Calculated properties

Ti₄TaRu₃Cu₂ (space group #8), neutral vacancy on the Cu sublattice (14-fold site), 30-site supercell; r²SCAN; mean outward relaxation of the nearest neighbours around the defect -0.025 Å; maximum host-atom displacement Δr_max 0.090 Å
Nb₈N (space group #136), substitutional S impurity at the N site, 1 out of 4; LDA (VWN); density of states within about 0.4 eV of the Fermi energy 0.874 states/eV per atom